Computed values

Task: estimate the DFT (PBEsol) result for the (10-10) surface of Ca2MgS3 (P-3m1) (10.1 Å film).
Answer: electron affinity χ 3.45 eV

Task: estimate the DFT-LDA result for an ordered CdSn0.5Si0.5P2(100) slab (No. 82) (5.8 Å slab).
Answer: electron affinity χ 4.11 eV

Task: estimate the HSE06 hybrid DFT result for a KHg2AlS4(001) slab (No. 23) (12.7 Å slab).
Answer: electron affinity χ 3.71 eV

Task: estimate the r2SCAN meta-GGA result for a ZrNbNO3(100) slab (No. 4) (5.0 Å slab).
Answer: electron affinity χ 4.48 eV

Q: What does HSE06 hybrid DFT give for a SnZrBr6(11-20) slab (No. 148) (10.2 Å slab)?
A: The electron affinity χ is 4.33 eV.

Q: What does r2SCAN meta-GGA give for a HCoOCl(11-20) slab (No. 186) (4.9 Å slab)?
A: The electron affinity χ is 5.29 eV.

Q: What does PBEsol+D3 give for a KCuS(001) slab (No. 62) (6.2 Å slab)?
A: The electron affinity χ is 0.74 eV.

Task: estimate the WC result for the (100) surface of MgCd2S3 (Cmc21) (12.2 Å film).
Answer: electron affinity χ 3.89 eV

Q: What does SCAN give for a free-standing 2D crystal of Ge2Bi2Se5?
A: The electron affinity χ is 4.82 eV.

Q: What does HSE06 hybrid DFT give for a CsClF6(11-20) slab (No. 166) (8.6 Å slab)?
A: The electron affinity χ is 4.52 eV.

Task: estimate the DFT (PBEsol) result for a HgZn2Se2Te(11-20) slab (No. 156) (4.2 Å slab).
Answer: electron affinity χ 3.68 eV

Task: estimate the HSE06 hybrid DFT result for a MgBi2O4(010) slab (No. 12) (6.7 Å slab).
Answer: electron affinity χ 2.64 eV